Simulation summary

crystal & system & method & remark & initial-state Ga 1s core-level binding energy shift relative to the Ga average in the defect-free film [eV] & Ga 1s BE shift (initial state only, same atom, defective minus pristine) [eV] \\
\hline
a-GaZnO (Ga:Zn = 1:1) & Ga atom (neighbours O at 1.82, 1.84, 1.90 and 1.95 Å; nearest metal Ga at 3.06 Å; 2.1 Å from the defect) at an O vacancy (charge +2; the missing O was bonded to 2 Ga and 1 Zn; nearest metals Zn at 2.1 Å, Ga at 2.1 Å, Ga at 2.5 Å, Ga at 3.1 Å and Ga at 3.7 Å) & r²SCAN & not checked against measurements; a learned potential made the glass; includes a lasting rearrangement of the glass; without the cell's charged background, about 0.2 eV higher per unit of positive charge; with the core hole its sign may differ & 0.68 & 0.62 \\
amorphous In-Ga-Zn oxide (In:Ga:Zn = 1:4:1) & Ga atom (bonded to 4 O; 3.49 Å from the defect) at an O vacancy (charge 0; the missing O was bonded to 3 Ga; nearest metals Ga at 2.2 Å, Ga at 2.3 Å, Ga at 2.3 Å, Zn at 2.8 Å and Ga at 3.1 Å) & r²SCAN & not checked against measurements; a learned potential made the glass; includes a lasting rearrangement of the glass; with the core hole its sign may differ & 0.32 & 0.10 \\
amorphous In-Ga oxide (In:Ga = 1:5) & Ga atom (with a share of the trapped electrons; neighbours O at 1.88, 1.97 and 2.03 Å; nearest metal Ga at 2.52 Å; 1.51 Å from the defect) at an O vacancy with one H 2.2 Å away (charge -1; as H on metal; the missing O was bonded to 3 Ga; the metals nearest to the vacant site are Ga at 1.5 Å, Ga at 1.6 Å, Ga at 2.2 Å, In at 3.2 Å and Ga at 3.4 Å) & r²SCAN & not checked against measurements; a learned potential made the glass; metals trap two of the electrons, and in HSE06 such forms are almost never as stable as charge +1; without the cell's charged background, about 0.2 eV higher per unit of positive charge; with the core hole its sign may differ & 0.10 & 0.01 \\
a-GaZnO (Ga:Zn = 2:1) & Ga atom (bonded to 4 O; 3.40 Å from the defect) at interstitial H (charge -1; as H on metal; nearest metals Ga at 1.6 Å, Zn at 1.8 Å, Zn at 3.0 Å, Ga at 3.4 Å and Ga at 3.4 Å) & r²SCAN & not checked against measurements; a learned potential made the glass; usually not the lowest form at this charge; without the cell's charged background, about 0.2 eV higher per unit of positive charge; with the core hole its sign may differ & -0.44 & -0.18 \\
amorphous oxide with a metal composition of In:Ga:Zn = 2:3:1 & Ga atom (bonded to 4 O; 3.65 Å from the defect) at interstitial H (charge -1; as H on metal; nearest metals Zn at 1.6 Å, Ga at 1.7 Å, Ga at 3.2 Å, Ga at 3.5 Å and Zn at 3.6 Å) & r²SCAN & not checked against measurements; a learned potential made the glass; usually not the lowest form at this charge; without the cell's charged background, about 0.2 eV higher per unit of positive charge; with the core hole its sign may differ & -0.39 & 0.05 \\
Ga$_2$O$_3$ (amorphous) & Ga atom (bonded to 6 O; 2.33 Å from the defect) at interstitial H (charge +1; as a hydroxyl; nearest metals Ga at 2.3 Å, Ga at 2.4 Å, Ga at 2.7 Å, Ga at 2.7 Å and Ga at 3.0 Å) & r²SCAN & not checked against measurements; a learned potential made the glass; without the cell's charged background, about 0.2 eV higher per unit of positive charge; with the core hole its sign may differ & 0.24 & 0.48 \\
a-GaZnO (Ga:Zn = 5:1) & Ga atom (bonded to 5 O; 3.08 Å from the defect) at an O vacancy holding one H (charge +1; as H on metal; the missing O was bonded to 3 Ga; nearest metals Ga at 1.7 Å, Ga at 2.7 Å, Ga at 2.8 Å, Ga at 3.1 Å and Ga at 3.4 Å) & r²SCAN & not checked against measurements; a learned potential made the glass; without the cell's charged background, about 0.2 eV higher per unit of positive charge; with the core hole its sign may differ & 0.02 & -0.20 \\